Calculated properties

According to LAK on r2SCAN geometries, a Zn atom (bonded to 4 O; to 5 O without the defect; 3.48 Å from the defect) at an O vacancy holding one H (charge +1; as H on metal; the missing O was bonded to 1 In, 1 Ga and 2 Zn; nearest metals Ga at 1.9 Å, Zn at 2.3 Å, Zn at 2.4 Å, In at 2.5 Å and Zn at 3.2 Å) in InGaZnO4 with an amorphous structure (remark: such values missed their lab check; a learned potential made the glass) has a ⁶⁷Zn NQCC (C_Q) of 12.9 MHz.